DFT results

PBEsol run on Ag2 Ge1 Li4 Zn1 (No. 160), [0001] axis strained uniaxially by -0.75% finished: near-Fermi-level density of states (DOS, window half-width ≈ 0.2 eV) = 0.251 states/eV per atom, strain energy = 0.287 meV/atom, stress along the uniaxial loading direction (positive for tension) = -0.779 GPa
PBEsol run on rocksalt MoN (No. 225), same cell size and shape as TiN finished: near-Fermi-level density of states (DOS, window half-width ≈ 0.2 eV) = 0.723 states/eV per atom, mean carrier speed at the Fermi energy = 6.894 10⁵ m/s
PBE run on Al1 Ge1 In1 (No. 194), pressure: 6 GPa (remark: doubtful) finished: near-Fermi-level density of states (DOS, window half-width ≈ 0.2 eV) = 0.424 states/eV per atom
LDA run on Au3 B2 C2 Mn1 (No. 187), same cell size and shape as MnRh3B2C2 finished: near-Fermi-level density of states (DOS, window half-width ≈ 0.2 eV) = 0.420 states/eV per atom, spin polarization around the Fermi energy = -8.76 %, maximum site-projected spin moment = 0.875 μ_B
PW91 run on C3 Ge2 Si5 (No. 160), +2.25% shear, axes [0001] and [1-100] finished: near-Fermi-level density of states (DOS, window half-width ≈ 0.2 eV) = 0.227 states/eV per atom
PBEsol run on alpha-MoSi2 finished: near-Fermi-level density of states (DOS, window half-width ≈ 0.2 eV) = 0.087 states/eV per atom
PBE run on Co4 Hf1 Si4 Zr1 (No. 12), [100] axis strained uniaxially by -3% finished: near-Fermi-level density of states (DOS, window half-width ≈ 0.2 eV) = 0.561 states/eV per atom
RPBE run on Nb6 Pd1 Pt1 (No. 123) finished: near-Fermi-level density of states (DOS, window half-width ≈ 0.2 eV) = 1.049 states/eV per atom
LDA run on Mo1 Ni1 Se6 Sr2 (No. 225) finished: near-Fermi-level density of states (DOS, window half-width ≈ 0.2 eV) = 0.890 states/eV per atom, spin polarization around the Fermi energy = 10.52 %, maximum site-projected spin moment = 0.568 μ_B
PBEsol run on Ag1 Cu2 Sn1 (No. 38), +0.75% biaxial strain parallel to (100) finished: near-Fermi-level density of states (DOS, window half-width ≈ 0.2 eV) = 0.260 states/eV per atom, strain energy = 0.525 meV/atom
PBE run on Co1 Mn1 O6 Sr2 (No. 123), biaxially strained by -1.5% in the (110) plane, cell otherwise fixed finished: near-Fermi-level density of states (DOS, window half-width ≈ 0.2 eV) = 0.569 states/eV per atom, spin polarization around the Fermi energy = 7.95 %, maximum site-projected spin moment = 2.278 μ_B, strain energy = 5.930 meV/atom, average in-plane stress (tensile positive) = -5.867 GPa
PBE run on Fe3PtPdNi (Pmm2) finished: near-Fermi-level density of states (DOS, window half-width ≈ 0.2 eV) = 0.608 states/eV per atom, spin polarization around the Fermi energy = -48.81 %, maximum site-projected spin moment = 2.937 μ_B
PW91 run on RuFeSi2 (P4/mmm), at 6 GPa finished: near-Fermi-level density of states (DOS, window half-width ≈ 0.2 eV) = 0.267 states/eV per atom, mean carrier speed at the Fermi energy = 3.138 10⁵ m/s
PBEsol run on In (No. 220) finished: near-Fermi-level density of states (DOS, window half-width ≈ 0.2 eV) = 0.496 states/eV per atom
PBE run on Cu1 Ga1 S2 (No. 156), +2% biaxial strain parallel to (0001) finished: near-Fermi-level density of states (DOS, window half-width ≈ 0.2 eV) = 0.140 states/eV per atom
PBE run on RbLaTiNbO6 (F-43m), on the lattice of KLaTiNbO6 finished: near-Fermi-level density of states (DOS, window half-width ≈ 0.2 eV) = 0.214 states/eV per atom